Within DFT-r2SCAN, an O atom (bonded to 1 In, 1 Ga and 2 Zn; 3.26 Å from the defect) at an O vacancy (charge +2; the missing O was bonded to 1 In, 1 Ga and 1 Zn; nearest metals Zn at 1.7 Å, In at 2.1 Å, Ga at 2.9 Å, Zn at 3.2 Å and Zn at 3.5 Å) in non-crystalline InGaZnO4 formed by cooling at 270 kelvin per picosecond (remark: such values missed their lab check; a learned potential made the glass; includes a lasting rearrangement of the glass) is found to have a C_Q(¹⁷O) of 4.05 MHz and an EFG asymmetry parameter η of 0.28.